{"compound": "the reaction RuCp2* → Ru(cyclo[CCHCHCHCH])(Cp)* + H* on Ru(10-15) precovered with 8.9 O per nm²", "system": "1.69 nm² cell", "method": "harmonic transition-state theory on RPBE//rev-vdW-DF2", "remark": "the layer has a lower arrangement that the search missed; the layer rearranges into a higher form than its reference, and a lower one may exist; the search may have missed a lower arrangement of the layer; may be too fast, as any rise to the separated fragments isn't counted", "log10(reaction probability per collision from the gas) at 300 °C, site blocking by the layer ignored": -20.3}